ZnTi$_{3}$C$_{2}$ MAX phase, neutral V$_{C}$ center, 48-atom cell, from the pure elements by SOGGA (remark: doubtful: it includes the strain energy of another functional's geometry) → energy of formation 2.4 eV
triclinic Pb$_{4}$SSe$_{2}$Te (P-1), neutral V$_{S}$ center, 32-atom cell, from the pure elements by DFT-LDA (remark: doubtful) → energy of formation 2.2 eV
monoclinic Al$_{2}$Ga$_{4}$P$_{3}$As$_{3}$ (Pm), neutral P$_{i}$ center, 24-atom cell, from the pure elements by r²SCAN+D3(BJ) (remark: doubtful: it includes the strain energy of another functional's geometry) → energy of formation 3.2 eV
rhombohedral PdF$_{3}$ (palladium fluoride) (R-3c), neutral V$_{Pd}$ center, 32-atom cell, Pd-rich by DFT-LDA (remark: doubtful: it includes the strain energy of another functional's geometry) → energy of formation 3.8 eV
Sc8Si3Te4Se (R-3m), neutral Te-on-Si antisite, 32-atom cell, from the pure elements by r2SCAN meta-GGA → energy of formation -0.9 eV
hexagonal Ba-Zn-Ga compound BaZnGa (P6$_{3}$/mmc), neutral Zn$_{Ga}$ center, 24-atom cell, from the pure elements by PET-OMAD-S (machine-learned potential) → energy of formation 0.4 eV
BaCu2Sb2 (P4/nmm), neutral Ba vacancy, 30-atom cell, from the pure elements by GGA-PBEsol → energy of formation 3.8 eV
tetragonal Al$_{3}$P$_{2}$As (P-4m2), neutral V$_{Al}$ center (site 4 of 4), 48-atom cell, from the pure elements by MACE-MPA-0 (machine-learned potential) → energy of formation 3.5 eV